DFT results

Crystal, Space group, System, Theory, Remark, Overall energy of reaction per atom etched [eV]
bulk solid ZnCl₂, Pna21, etch reaction ZnCl2(s) + 2 HI(g) → ZnI2(g) + 2 HCl(g), HSE06-D3(BJ)//r2SCAN+rVV10, only r2SCAN+rVV10 has a lab check's verdict, 1.02
bulk LiF, Fm-3m, etch reaction LiF(s) + Htfac(g) → Li(tfac)(g) + HF(g) (tfac = trifluoroacetylacetonate), HSE06-D3(BJ)//r2SCAN+rVV10, only r2SCAN+rVV10 has a lab check's verdict, 2.20
fluorinated (1̄11) surface of monoclinic HfO₂ with 18.3 F atoms per nm², -, "reaction Hf* + 4 F* + N2H4(g) → Hf vacancy + HfF4(N2H4)(g) at a top Hf atom (originally bonded to 6 F; already out on the surface, 6.3 Å from its lattice site), restructured surface, 1.31 nm² supercell", ωB97M-V//r2SCAN+rVV10, "not checked against measurements; the surface has many rebuilt forms, and lower ones may exist; the surface is metastable, as it has a lower form", 1.48
bulk GaF3, R-3c, etch reaction GaF3(s) + 3 CH3SH(g) → Ga(SCH3)3(g) + 3 HF(g), r2SCAN+rVV10, -, 2.45
bulk solid CaF₂, Fm-3m, "etch reaction CaF2(s) + 2 H(Me2amd)(g) → Ca(Me2amd)2(g) + 2 HF(g) (Me2amd = N,N'-dimethylacetamidinate)", ωB97M-V//r2SCAN+rVV10, only r2SCAN+rVV10 has a lab check's verdict, 5.20